First-principles data

At the r²SCAN+U level, MnCrAsO6 [#102] shows an occupation n_4p per As atom of 1.1, a normalized first moment of the occupied As 4p projected density of states about the VBM of -6.86 eV, an occupation n_2p per O atom of 5.0 and a normalized first moment of the occupied O 2p projected density of states about the VBM of -3.99 eV.